DFT results

Ni2SnSb (Pmmn), (101) surface
functional: r2SCAN
remark: on (101), next to Ni
r2SCAN activation energy for dissociation of adsorbed H₂: 0.04 eV
r2SCAN final-state (FS) energy of H₂ split into neighbouring adsorbates: -0.08 eV

(001)-oriented Ga₂In₄CuRh₅ surface (Pmmn)
functional: r2SCAN
remark: on the second side of (001), next to Rh
r2SCAN activation energy for dissociation of adsorbed H₂: 0.01 eV
H₂ dissociation TS energy (r2SCAN): -0.33 eV
r2SCAN final-state (FS) energy of H₂ split into neighbouring adsorbates: -0.65 eV

(100)-oriented Ga₂₂ZnZrAs₂₄ surface (Imm2)
functional: r2SCAN
remark: on the ZrZnGa10As12 side of (100), next to As and Zr
r2SCAN activation energy for dissociation of adsorbed H₂: 0.60 eV
energy barrier for dissociating gaseous H₂ on the surface (r²SCAN): 0.24 eV
r2SCAN final-state (FS) energy of H₂ split into neighbouring adsorbates: -0.54 eV
H₂ dissociation TS energy (r2SCAN): 0.24 eV

(001)-oriented Bi₃Ba₇O₂ surface (I4/mmm)
functional: r2SCAN
remark: on the Ba2O side of (001), nearest to Ba and Bi
r2SCAN activation energy for dissociation of adsorbed H₂: 0.38 eV
energy barrier for dissociating gaseous H₂ on the surface (r²SCAN): 0.27 eV
r2SCAN final-state (FS) energy of H₂ split into neighbouring adsorbates: 0.18 eV
H₂ dissociation TS energy (r2SCAN): 0.27 eV

(0001)-oriented Ga₁₈Zn₃TaTi₆ surface (R3̄)
functional: r2SCAN
remark: on (0001), next to Ta
r2SCAN activation energy for dissociation of adsorbed H₂: 0.36 eV
H₂ dissociation TS energy (r2SCAN): -0.17 eV

Ag2CdSnTe3S (Cm), (010) surface
functional: r2SCAN
remark: on (010), next to Cd and Te
r2SCAN activation energy for dissociation of adsorbed H₂: 1.14 eV
energy barrier for dissociating gaseous H₂ on the surface (r²SCAN): 1.07 eV
H₂ dissociation TS energy (r2SCAN): 1.07 eV

(111)-oriented RuErEuH₆ surface (F4̄3m)
functional: r2SCAN
remark: on the ErH3 side of (111), next to Er
r2SCAN activation energy for dissociation of adsorbed H₂: 0.80 eV
energy barrier for dissociating gaseous H₂ on the surface (r²SCAN): 0.64 eV
H₂ dissociation TS energy (r2SCAN): 0.64 eV

Pd6AsS (Pmc21), (001) surface
functional: r2SCAN
remark: on the second side of (001), next to Pd
r2SCAN activation energy for dissociation of adsorbed H₂: 0.39 eV
H₂ dissociation TS energy (r2SCAN): -0.04 eV
r2SCAN final-state (FS) energy of H₂ split into neighbouring adsorbates: -0.34 eV

(111)-oriented Zn₇CdRh₈Sb₈ surface (Fm3̄m)
functional: r2SCAN
remark: on the Zn side of (111), next to Rh
r2SCAN activation energy for dissociation of adsorbed H₂: 0.12 eV
H₂ dissociation TS energy (r2SCAN): -0.33 eV

(001)-oriented AlIn₂Rh₃ surface (P2/m)
functional: r2SCAN
remark: on (001), next to Rh
r2SCAN activation energy for dissociation of adsorbed H₂: 0.04 eV
H₂ dissociation TS energy (r2SCAN): -0.11 eV
r2SCAN final-state (FS) energy of H₂ split into neighbouring adsorbates: -0.18 eV

Pd3As (Pnma), (011) surface
functional: r2SCAN
remark: on (011), next to Pd
r2SCAN activation energy for dissociation of adsorbed H₂: 0.16 eV
r2SCAN final-state (FS) energy of H₂ split into neighbouring adsorbates: -0.52 eV
H₂ dissociation TS energy (r2SCAN): -0.06 eV

Rh4PdCu4Zn7Ge2 (P4/mmm), (109) surface
functional: r2SCAN
remark: on (109), next to Rh
r2SCAN activation energy for dissociation of adsorbed H₂: 0.05 eV
H₂ dissociation TS energy (r2SCAN): -0.24 eV